Calculated properties

According to DFT (PBEsol), Al<sub>3</sub>Ga<sub>2</sub>Hf (P-4m2, No. 115) has a calculated E<sub>g</sub> of 0.00 eV.

According to hybrid DFT (HSE06), the (110) face of Hg<sub>2</sub>SSe (I-42d, No. 122) (8.5-Å-thick slab) has a calculated E<sub>g</sub> of 1.39 eV.

At the DFT-LDA level, TaAu<sub>3</sub>S<sub>4</sub> (P-43m, No. 215) shows a calculated E<sub>g</sub> of 0.19 eV.

According to DFT (r2SCAN), CrMo<sub>2</sub>WC<sub>4</sub> (Pmm2, No. 25) has a calculated E<sub>g</sub> of 0.00 eV.